At the DFT-r2SCAN level, PdSnTeSe<sub>3</sub> [P2<sub>1</sub>] (remark: doubtful: it includes the strain energy of another functional's geometry) shows a mixing energy relative to PdSnSe<sub>4</sub> and PdSnTe<sub>4</sub> in the P21/c structure of -8.163 meV per atom.